DFT results

## orthorhombic ScAlGe (space group Cmcm), r2SCAN structure, axes a < c < b
r2SCAN+SOC + Boltzmann transport with a constant mean free path results
remark: not checked against measurements
orbital contribution to the transverse MR ratio (3-axis avg., B·λ = 100 T·nm): 1.4 %
orbital contribution to the transverse MR ratio (3-axis avg., B·λ = 1000 T·nm): 38 %
relative resistivity change from orbital motion in a longitudinal magnetic field, averaged over three axes at Bℓ = 100 T nm: 0.50 %
relative resistivity change from orbital motion in a longitudinal magnetic field, averaged over three axes at Bℓ = 1000 T nm: 14 %

## sapphire (alumina), carbon substitutional on oxygen (C_O), charge -2
HSE results
smallest eigenvalue of the on-site force-constant matrix of C: 16.8 eV/Å²
middle eigenvalue of the on-site force-constant matrix of C: 36.4 eV/Å²
C self-force constant along the stiffest principal axis: 45.6 eV/Å²

## silicon-I, boron at a substitutional site (B_Si), charge -1, no free-carrier scattering, 1e20 defects/cm³
r2SCAN + T-matrix and Boltzmann transport results
remark: this method missed its lab check on dopants that give free carriers
average inverse relaxation time for phonon-defect scattering at 1 THz (force-constant change ΔK only): 0.0047 ns⁻¹
average inverse relaxation time for phonon-defect scattering at 1.5 THz (force-constant change ΔK only): 0.028 ns⁻¹
average inverse relaxation time for phonon-defect scattering at 2 THz (force-constant change ΔK only): 0.11 ns⁻¹
average inverse relaxation time for phonon-defect scattering at 3 THz (force-constant change ΔK only): 1.2 ns⁻¹
average inverse relaxation time for phonon-defect scattering at 4 THz (force-constant change ΔK only): 12 ns⁻¹
average inverse relaxation time for phonon-defect scattering at 6 THz (force-constant change ΔK only): 40 ns⁻¹

## 4H-silicon carbide (space group P6₃mc), magnesium substitutional on silicon (Mg_Si), 4H polytype, charge 0, spin 1, on the quasi-cubic site of Si, about Cs symmetry, nucleus: C with 3 Si at 1.85 to 1.86 Å and 1 Mg at 2.15 Å, with the most spin
r2SCAN on HSE06 geometries results
Voronoi spin population of the atom: 0.459 electrons

## uncharged aqueous species [Zn(C₆H₆O₇)(H₂O)₃], octahedral, singlet, ligand bound by 1 alcohol OH and 2 carboxyl O, protonated at carboxyl O and coordinated alcohol O; ligand, in any protonation state: citrate
ωB97M-V/SMD//B3LYP-D4 with no outer waters results
HOMO energy: -9.923 eV
lowest virtual orbital energy ε_L (possibly a diffuse state): 0.419 eV
gas-to-solution transfer energy (continuum solvent model): -294.7 kJ/mol
electric dipole moment (μ): 22.27 D

## amorphous In-Zn oxide (In:Zn = 1:3), O atom (bonded to 2 In and 1 Zn; 3.55 Å from the defect) at an O vacancy holding one H (charge -1; as H on metal; the missing O was bonded to 2 In and 2 Zn; nearest metals Zn at 1.8 Å, In at 2.0 Å, In at 2.3 Å, Zn at 2.4 Å and Zn at 3.3 Å)
LAK on r2SCAN geometries results
remark: such values missed their lab check; a learned potential made the glass; it may ionize in a larger cell; metals trap two of the electrons, and in HSE06 such forms are almost never as stable as charge +1
¹⁷O QCC (C_Q): 4.49 MHz

## zinc-blende SiGe, gallium–vacancy defect pair (Ga_Si–V_Si), an ordered alloy, net spin 0 μB at charge -1 and 1 μB at charge -2
HISS results
remark: the same atoms are lower as another defect; the spin is unsure; a lower electronic state was found; the pair isn't bound at some charges; such values missed their lab check
PL FWHM (0 K, electron capture, initial charge -1): 0.11 eV
full width at half maximum of the emission band at 0 K for hole capture at charge -2: 0.09 eV

## gaseous BH(NMe2)⁻, singlet, anion of: (dimethylamido)hydridoboron
ωB97X-D3(BJ) results
remark: the ion is at best metastable
centre-to-ligand B–H distance: 1.244 Å
distance between B and N: 1.436 Å
H–B–N valence angle: 106 deg

## amorphous In-Ga-Zn-O (In:Ga:Zn = 1:3:2), O atom (bonded to 1 Ga and 3 Zn; to 1 Ga and 2 Zn without the defect; 2.36 Å from the defect) at interstitial H (charge +1; as a hydroxyl; nearest metals Zn at 2.4 Å, In at 2.4 Å, Zn at 2.5 Å, Zn at 2.7 Å and Zn at 2.7 Å)
r²SCAN results
remark: not checked against measurements; a learned potential made the glass; without the cell's charged background, about 0.2 eV higher per unit of positive charge; with the core hole its sign may differ
O 1s XPS binding energy shift (initial-state approximation) referenced to the mean of all O sites in the defect-free film: 0.16 eV
O 1s BE shift (initial state only, same atom, defective minus pristine): 0.44 eV

## delta-gallium, r2SCAN structure
r2SCAN+SOC results
G/A (ballistic) across (0001): 0.721 ×10¹⁵ S/m²
G/A (ballistic) across (101̄0): 0.668 ×10¹⁵ S/m²
G/A (ballistic) across (112̄0): 0.663 ×10¹⁵ S/m²
G/A (ballistic) across (101̄1): 0.661 ×10¹⁵ S/m²

## gas-phase reaction BiI3 → BiI2 + I
a collision-limit estimate on ωB97M-V//PBE0-D3(BJ) results
remark: not checked against measurements
upper-limit estimate of log10(k_∞ / s⁻¹) at T = 200 °C: -1.3
upper-limit estimate of log10(k_∞ / s⁻¹) at T = 300 °C: 1.9
upper-limit estimate of log10(k_∞ / s⁻¹) at T = 400 °C: 4.2

## gas-phase reaction Zn(NMe2) → Zn + NMe2
CCSD(T)//PBE0-D3(BJ) results
remark: not checked against measurements
BDE at 298 K: 49.9 kJ/mol

## reaction hfac* → CHC(CF3)O* + CF3CO* on Ir(111), hfac: hexafluoroacetylacetonate
rev-vdW-DF2 results
remark: this method missed its lab check
activation barrier relative to the adsorbed reactant: 0.44 eV

## β-silicon nitride, iron interstitial (Feᵢ), charge 0, spin 1, about S6 symmetry, nucleus: Si with 4 N at 1.73 to 1.74 Å, 5.76 Å from the atom with the most spin, mean of 6 alike
DD-PBE0 on HSE06 geometries results
remark: the isotropic part lacks core polarization
²⁹Si Fermi contact term: 0.39 MHz
b(²⁹Si) (A∥ = a + 2b): -0.09 MHz

## electron-induced heterolytic cleavage GaH₂I → GaH₂⁺ + I⁻ in the gas phase
PBE0-D3(BJ)//ωB97X-D3(BJ) results
remark: not checked against measurements
thermochemical threshold at 0 K: 7.37 eV

## breakdown of W(CH₃)₃(CH) already adsorbed on tungsten (110) into W(CH₃)₂(CH)* and CH₃*
harmonic transition-state theory on optB88-vdW//rev-vdW-DF2 results
remark: the same calculation in rev-vdW-DF2 missed its lab check on barriers
log10 k_f(200 °C) in s⁻¹: 11.1
log10 k_f(300 °C) in s⁻¹: 11.4
log10 k_f(400 °C) in s⁻¹: 11.7
log10 of the backward rate constant in site⁻¹ s⁻¹ at 300 °C and unit coverages: 4.4